First-principles data

1. Ge4TeSe3 (space group Pm-3m, no. 221): DFT-HSE06 (remark: doubtful: it includes the strain energy of another functional's geometry) energy relative to the composition-weighted average of GeTe and GeSe in their Fm-3m forms 10.90 meV atom⁻¹